Calculated properties

pristine ruthenium (0001) substrate, surface Ru atom (bonded to 9 Ru, and to 2 C of the adsorbate; 0.1 Å above the adsorbate-free surface's top heavy atom) beside intact adsorbed imidazole, 0.99 nm⁻² coverage by r²SCAN on r²SCAN+rVV10 geometries → Bader atomic charge q(Ru) in the electronic ground state 0.05 e, final-state partial charge on Ru from Bader analysis, including the charge of the core hole -0.24 e